Simulation summary

spin-polarised G0W0@HSE06 (with r2SCAN+U's spin-orbit coupling added) run on ZnCr(BO3)2 (R-3), start: HSE06 finished: SOC-corrected G₀W₀ bandgap (HSE06 starting point) = 2.32 eV, exchange splitting of the conduction band minimum from G0W0 on top of HSE06 including spin-orbit coupling = 1.54 eV, separation between the CBM and the lowest empty d state in spin-orbit-corrected one-shot GW starting from HSE06 = 0.00 eV